First-principles data

| formula | system | theory | result |
|---|---|---|---|
| [Si(C2H3O2)2(OH)4]2- (solvent: water) | octahedral, singlet, ligand bound by 2 carboxyl O; ligand, in any protonation state: acetate | ωB97M-V/SMD//B3LYP-D4 with no outer waters | IAO net charge q(Si) 1.80 e; mean intrinsic atomic orbital charge per acetate ligand -0.68 e; average net charge per OH⁻ ligand from IAO population analysis -0.61 e; highest IAO charge on any H atom 0.376 e |
| aqueous species Si(C6H4O2)2(OH)⁻ | trigonal bipyramidal, singlet, ligand bound by 4 phenolic O; ligand, in any protonation state: catecholate | ωB97M-V/SMD//B3LYP-D4 with no outer waters | IAO net charge q(Si) 1.86 e; mean intrinsic atomic orbital charge per catecholate ligand -1.17 e; IAO charge on the hydroxide ligand -0.51 e; highest IAO charge on any H atom 0.408 e |
| aqueous [SiF5(OH)]²⁻ | octahedral, singlet | ωB97M-V/SMD//B3LYP-D4 with no outer waters | IAO net charge q(Si) 1.98 e; ⟨q_IAO⟩ of the F ligands -0.67 e; IAO charge on the hydroxide ligand -0.61 e; highest IAO charge on any H atom 0.376 e |
| aqueous [SiO(H2SiO4)(H3SiO4)(OH)]²⁻ | tetrahedral, singlet, ligand bound by 2 O, protonated at O ×5; ligand, in any protonation state: silicate | ωB97M-V/SMD//B3LYP-D4 with no outer waters | IAO net charge q(Si) 1.86 e; q_IAO(H2SiO4 ligand) -1.35 e; q_IAO(H3SiO4 ligand) -0.82 e; O(oxo) IAO charge -1.18 e; IAO charge on the hydroxide ligand -0.52 e; highest IAO charge on any H atom 0.418 e |
| aqueous species Si(H2SiO4)(OH)3⁻ | tetrahedral, singlet, ligand bound by 1 O, protonated at O ×2; ligand, in any protonation state: silicate | ωB97M-V/SMD//B3LYP-D4 with no outer waters | IAO net charge q(Si) 1.95 e; q_IAO(H2SiO4 ligand) -1.38 e; average net charge per OH⁻ ligand from IAO population analysis -0.52 e; highest IAO charge on any H atom 0.424 e |